DFT-r2SCAN run on Cs3Rb2I5 [C2/m], (100) surface, 15.3 Å film finished: conduction band minimum below the vacuum level = 1.49 eV
DFT-r2SCAN run on francium magnesium fluoride (Fr2MgF4) [I4/mmm], (100)-oriented surface, 10.5 Å film finished: conduction band minimum below the vacuum level = 0.98 eV
HISS+SOC run on Hf1 S3 Se3 Zr2 [R3], 2D form, 3 layers (remark: doubtful) finished: conduction band minimum below the vacuum level = 5.12 eV
DFT-HSE06 run on rubidium chromium vanadium chloride (RbCrVCl6), (11-20)-oriented film, about 9 Å thick finished: conduction band minimum below the vacuum level = 5.18 eV